1. W₂Al₅ in No. 127: r2SCAN meta-GGA energy width ΔE of the hyperbolic window 0.00 eV, mean interband ε″ (800–2500 nm) 44
2. Ca₂NiSn₈ in No. 123: r2SCAN meta-GGA energy width ΔE of the hyperbolic window 0.00 eV, mean interband ε″ (800–2500 nm) 86
3. La₃Mg₂Pd₄ in No. 12: r2SCAN meta-GGA energy width ΔE of the hyperbolic window 0.00 eV, mean interband ε″ (800–2500 nm) 41
4. BaAu4SnSb2 in P4/mmm: r2SCAN+rVV10 energy width ΔE of the hyperbolic window 0.00 eV, mean interband ε″ (800–2500 nm) 29